DFT results

formula  symmetry  system  method  S at carrier concentration 1e+18 cm⁻³ and T = 900 K [μV/K]  S at carrier concentration 1e+19 cm⁻³ and T = 900 K [μV/K]  S at carrier concentration 1e+20 cm⁻³ and T = 900 K [μV/K]  S at carrier concentration 1e+21 cm⁻³ and T = 900 K [μV/K]
rhombohedral KYS₂  R3̄m  p-type carriers  r²SCAN + spin-orbit coupling  726  529  334  167
LiYSiO4  P21/c  electrons  r²SCAN + spin-orbit coupling  -576  -379  -191  -49